First-principles data

Task: estimate the r²SCAN result for Li4SrN2 [#141].
Answer: heat of formation -0.57 eV per atom

Task: estimate the HSE result for TaPd [#129] (uniaxially strained by -1.6% along [100]).
Answer: lowest ω_opt(Γ) (< 0 if imaginary) 137.1 cm^-1

Task: estimate the GGA-PBEsol result for Bi3O4I [#123] (remark: without LO-TO splitting).
Answer: highest-frequency Γ mode without LO–TO splitting 479 cm^-1

Q: What does r²SCAN+rVV10 give for 1T-MnSe2 [P-3m1] (+2.25% biaxial strain in the (0001) plane)?
A: The cell parameter a is 3.653 Å, the unit-cell edge length c is 5.498 Å, the density is 5.565 g/cm^3, the mean nearest-neighbour distance is 2.506 Å, the shortest center-to-vertex distance in the Se coordination polyhedron is 2.506 Å and the longest Se bond length in the first coordination shell is 2.506 Å.

Q: What does GGA-PBEsol give for NaLiH4O2BrI [#6] (at 2 gigapascals) (remark: without LO-TO splitting)?
A: The highest-frequency Γ mode without LO–TO splitting is 3339 cm^-1.

Q: What does r²SCAN give for Ge5Si3 [#6] (ε_biax = +3.6% in the (001) plane, all other strains zero) (remark: without LO-TO splitting)?
A: The highest-frequency Γ mode without LO–TO splitting is 387 cm^-1.

Q: What does BEEF-vdW give for ScLiZnAl [F-43m]?
A: The N(E) within ~0.2 eV of E_F is 0.386 states/eV per atom, the ⟨v_F⟩ is 5.687 10⁵ m/s, the direction-averaged Drude plasma frequency is 4.526 eV and the (ρλ)_avg over directions is 13.48 10⁻¹⁶ Ω m².

Q: What does BEEF-vdW give for Mo4S5Se3 [#6] (remark: doubtful: it relaxed to a cell whose proportions differ from the given one's by over 8%)?
A: The cell volume per atom is 21.3 Å³/atom.

Q: What does PET-OMat-S (machine-learned potential) give for Nb5MoCN5 [P3m1]?
A: The cell volume per atom is 11.1 Å³/atom.

Task: estimate the HSE result for Sc3As2S [#71] (at 5 gigapascals).
Answer: lowest ω_opt(Γ) (< 0 if imaginary) 117.7 cm^-1

Task: estimate the r²SCAN+SOC result for Sn5SSe3Te [#160] (same cell size and shape as Ge5SSe3Te).
Answer: N(E) within ~0.2 eV of E_F 0.161 states/eV per atom

Q: What does MACE-MPA-0 (machine-learned potential) give for Mg2Y2Cu2As3P [#8]?
A: The arithmetic mean of the Voigt and Reuss shear moduli is 35.44 GPa, the modulus of elasticity (Hill average) is 89.27 GPa, the ω_max(Γ) of the simulation cell is 315.1 cm^-1, the ΔH_mix relative to MgYCuP2 (P3m1) and MgYCuAs2 (P3m1) is 6.885 meV/atom, the Voigt-Reuss-Hill Poisson ratio ν_VRH is 0.259 and the longitudinal acoustic velocity (polycrystalline average) is 4.696 km s⁻¹.

Q: What does HSE give for KCuSe [Cmcm]?
A: The calculated direct band gap is 2.974 eV.

Q: What does PET-OMAD-S (machine-learned potential) give for AgBiSnS4 [#74]?
A: The lowest ω_opt(Γ) (< 0 if imaginary) is 33.88 cm^-1, the mean phonon thermal conductivity κ_ph at a temperature of 300 K is 1.153 W/(m·K) and the Tr(κ_L)/3 at 300 K with zero isotopic mass variance is 1.155 W/(m·K).

Task: estimate the PBEsol+D3(BJ) result for cesium pentafluoroaluminate (Cs2AlF5) [#123].
Answer: incompressibility 35 GPa

Q: What does HSE give for PdNi2Ga [#123] (-0.8% equibiaxial strain in (110)) (remark: doubtful: it relaxed to a cell whose proportions differ from the given one's by over 8%)?
A: The N(E) within ~0.2 eV of E_F is 0.240 states/eV per atom, the near-E_F spin polarization is 5.54 %, the largest local spin magnetic moment μ_spin is 0.780 μ_B, the energy relative to the unstrained structure is 1.589 meV/atom and the mean in-plane stress (negative in compression) is -2.473 GPa.

Task: estimate the r²SCAN result for HfZrB4 [#71].
Answer: ρ(300 K) 5.1 uOhm cm

Task: estimate the r²SCAN result for Ba5P4 [#64] (+1.5% equibiaxial strain in (001)) (remark: without LO-TO splitting).
Answer: highest-frequency Γ mode without LO–TO splitting 364 cm^-1

Task: estimate the SevenNet-l3i5 (machine-learned potential) result for ZrTi5AgIn [Pmm2].
Answer: heat of formation -0.08 eV per atom

Q: What does WC give for W5Mo4 [#139] (at 10 gigapascals)?
A: The N(E) within ~0.2 eV of E_F is 0.515 states/eV per atom.

Q: What does LDA give for Sc2SnGeO7 [#8]?
A: The ε_∞ (isotropic average) is 3.892 and the mean long-wavelength refractive index is 1.973.

Task: estimate the r²SCAN result for LaAuIn5 [#123].
Answer: cell volume per atom 25.6 Å³/atom

Q: What does mBEEF give for Ti3Rh2CoAl3 [#189]?
A: The heat of formation is -0.79 eV per atom.

Q: What does r²SCAN+D3(BJ) give for MoSSe [Cm] (+2.25% biaxial strain in the (100) plane, other dimensions held)?
A: The lowest ω_opt(Γ) (< 0 if imaginary) is 119.0 cm^-1.